LAK on r2SCAN geometries run on amorphous phase of InGaZnO4 (3 K/ps quench), In atom (neighbours O at 2.13, 2.16, 2.18, 2.18 and 2.22 Å; nearest metal Ga at 3.10 Å; 2.36 Å from the defect) at an O vacancy (charge +1; the missing O was bonded to 3 In; nearest metals In at 1.8 Å, In at 2.3 Å, In at 2.4 Å, Ga at 2.9 Å and Ga at 3.5 Å) (remark: a learned potential made the glass; it may ionize in a larger cell; this form is never the stable one in HSE06) finished: site-projected s spin magnetisation (PAW sphere) = 0.006 electrons, p contribution to the atom's net spin in its projector augmented-wave (PAW) sphere = 0.003 electrons, d-orbital spin population in the atom's PAW sphere = 0.002 electrons